First-principles data

Within PBEsol, at 300 K with vibrations, La3Sc in Pm-3m is found to have a volume at 300 K with vibrations by PBEsol of 31.55 Å³ per atom.
Within r2SCAN's bands with HSE06's correction to the gap (without spin-orbit coupling), strontium hydride in No. 225 (temperature: 300, carriers: holes, doping: 19) is found to have a theoretical band gap of the bands used of 1.77 eV.
magnesium tungstate in No. 12 was studied in r2SCAN meta-GGA, where its net moment equals 0.00 μB/atom.
TaNbCCl2 in R3m was studied in r2SCAN+rVV10, for the best-conducting or the mean polarisation, where its photon energy at which transitions between bands give an ε2 of 1 for the best-conducting or the mean polarisation equals 0.76 eV and its energy of the lowest plasmon for the best-conducting or the mean polarisation equals 0.66 eV.
Mg4B6O13 in No. 217 was studied in r2SCAN meta-GGA, where its net moment equals 0.00 μB/atom.
Within HSE06 hybrid DFT, LuAsOI in P-3m1 is found to have a theoretical band gap of 1.44 eV.
Within r2SCAN+rVV10, Hf2InB2 in No. 187 is found to have a width of the hyperbolic range of photon energy of 0.00 eV, a chroma C* of 1, a lightness L* of 73, a redness a* of 1, a yellowness b* of 0.00 and a least plasma energy over polarisations of 2.25 eV.
Within r2SCAN meta-GGA, potassium thiogallate in No. 15 is found to have a net moment of 0.00 μB/atom.
Within PBEsol, quasi-harmonic to first order, Er3Tl in Pm-3m is found to have a mean linear thermal expansion at 300 K by PBEsol of 14.8 10⁻⁶/K, a mean linear thermal expansion from 300 to 1000 K by PBEsol of 15.2 10⁻⁶/K, a mean Grüneisen parameter at 300 K by PBEsol of 1.51 and a thermal pressure coefficient at 300 K by PBEsol of 2.44 MPa/K.
ZnHCl in P212121 was studied in r2SCAN+rVV10, where its energy of formation equals -0.67 eV/atom.
Within DFT (PBEsol), lithium tetrafluoroaluminate in No. 14 is found to have a volume of 9.8 Å³/atom.
ZrPdBi in F-43m was studied in DFT (PBE), where its volume equals 23.4 Å³/atom.
IrCuBe2 in No. 123 was studied in r2SCAN meta-GGA, where its phonon-limited resistivity at 300 K equals 6.8 μΩ cm.
cesium metaphosphate in No. 62 (gap: G0W0) was studied in the Bethe-Salpeter equation (on r2SCAN's bands, from G0W0's gap), where its theoretical photon energy of the first bright exciton (counted from G0W0's gap) equals 7.41 eV.
CuGa3P2S2 in P-4m2 was studied in r2SCAN meta-GGA, where its electronic permittivity equals 8.49.
Within DFT (PBEsol), Sr3Tl13 in No. 229 is found to have an energy of formation of -0.21 eV/atom.
Within r2SCAN+rVV10, NaYSe2 in No. 166 is found to have a density-of-states mass of the electrons of 1.35 mₑ, an electron mass in the lightest direction of 0.47 mₑ, an electron mass in the heaviest direction of 0.68 mₑ, an electrons' distance to the next band at their edge of 2.80 eV, a density-of-states mass of the holes of 1.56 mₑ and a hole mass in the lightest direction of 0.62 mₑ.
Sn3TeSe5 in P31m was studied in r2SCAN+rVV10 with independent particles and r2SCAN+rVV10's gap, where its electronic permittivity by independent particles equals 11.57 and its spread of the onset of absorption between polarisations equals 0.07 eV.
HfMoNi6 in No. 187 was studied in r2SCAN meta-GGA, where its energy of formation equals -0.24 eV/atom.
Within r2SCAN meta-GGA, V2RhAl2 in I4/mmm is found to have a volume of 13.7 Å³/atom.
Within r2SCAN+rVV10, NbSb in No. 194 is found to have a volume of 20.9 Å³/atom.
Cs2TlAsI6 in C2/m was studied in r2SCAN+rVV10, where its energy of formation equals -0.94 eV/atom.
Na2LiAgTe2 in No. 72 was studied in r2SCAN+rVV10, where its net moment equals 0.00 μB/atom.
Within r2SCAN, for the best-conducting or the mean polarisation, Ca2AuSiI in R3m (wavelength: 633, thickness: 10) is found to have an energy of the lowest plasmon for the best-conducting or the mean polarisation of 13.87 eV.